DFT results

cubic SrSiO3 in Pm-3m, Rh_Sr, on 1 of 8 sublattice sites by HSE06 hybrid DFT -> calculated largest spacing between adjacent energy levels near the Fermi level 2.904 eV, calculated HOMO-LUMO gap 2.904 eV, net spin magnetization integrated over the cell 3 μB, maximum local spin moment 2.500 μB
rhombohedral VNb2N3 in R32, neutral vanadium antisite on the Nb site, 24 atoms/cell by r2SCAN meta-GGA -> mean outward NN displacement Δr around the defect -0.035 Å, maximum change in position of a host atom 0.037 Å
monoclinic InScN2 in C2/c, C_N (next to 3 In and 3 Sc), on 1 of 16 sublattice sites by DFT (PBEsol) (remark: doubtful) -> net spin magnetization integrated over the cell 0.252 μB, maximum local spin moment 0.093 μB
(001)-oriented tetragonal CdPb4S5 surface in I4/m, 11.7 Å thick layer by PET-OMat-S (machine-learned potential) -> γ_surf 0.11 J/m2
(010)-oriented orthorhombic Al6Cu2RuW surface in Amm2, 6.4 Å thick layer by HISS+SOC (remark: doubtful: it includes the strain energy of another functional's geometry) -> γ_surf 1.51 J/m2
MnFe8Pt3 in P2/m by MS0 (remark: not the ground state) -> density of electronic states g(E) within roughly 0.4 eV on either side of the Fermi level 0.728 states/eV per atom, spin polarization around the Fermi energy -39.49 %, maximum local spin moment 3.557 μB
(11-20)-oriented trigonal Co2BaF6 surface in P-31m, 5.3 Å thick layer by HSE06 hybrid DFT -> EA 2.23 eV
(10-11)-oriented trigonal Ag2Pt surface in P-3m1, 9.2 Å thick layer by EAM (force field) -> γ_surf 1.48 J/m2
(001)-oriented cubic Cu2Ti3O surface in P4_132, 8.3 Å thick layer by r2SCAN+rVV10 -> work function 3.92 eV
CuAlSTe in Cc by DFT (PBEsol) -> hole effective mass mh* harmonically averaged over directions 0.351 m_0, G_Hill 29.74 GPa, Hill Young's modulus EH 78.38 GPa, isotropic Poisson ratio (VRH) 0.318, aggregate compressional wave velocity VP 4.866 km s⁻¹, transverse elastic wave velocity in the polycrystal 2.516 km s⁻¹
fergusonite NbYO4 in C2/c, Ag_Y, on 1 of 8 sublattice sites by r2SCAN+D3(BJ)-ATM -> calculated largest spacing between adjacent energy levels near the Fermi level 3.292 eV, calculated HOMO-LUMO gap 0.437 eV [experimental value: undoped NbYO4 (C2/c): band gap 4.1 eV]
zircon (ZrSiO4), Ag_Zr, on 1 of 6 sublattice sites by BEEF-vdW (remark: doubtful: it includes the strain energy of another functional's geometry) -> energy of substitution 13.96 eV